DFT results

With the study of a defect (r2SCAN, against HSE06's band edges), we obtain for an interstitial Zn atom (Zn$_{\mathrm{i}}$) in Al$_{4}$O$_{7}$Sn (Pmn2$_{1}$) a defect formation enthalpy at mid-gap E$_{F}$ under the growth conditions most favourable to the defect of 1.49 eV and an interstitial E$_{f}$ at E$_{F}$ = E$_{g}$/2 (elemental chemical potential) of 0.56 eV.